DFT results

When COS adsorbed on bare CoSi2(111), ending in a Si-Co-Si trilayer (coverage 0.91 per nm², intact) is calculated with r2SCAN+rVV10 (remark: at best metastable, as a reacted form is lower in r2SCAN+rVV10), the shortest bond from adsorbate S to surface Si is 2.24 angstrom, the shortest bond from adsorbate C to surface Co is 1.86 angstrom, the shortest bond from adsorbate O to surface Si is 1.78 angstrom, the maximum change in S–C bond length upon adsorption is 0.171 angstrom and the maximum change in C–O bond length upon adsorption is 0.156 angstrom.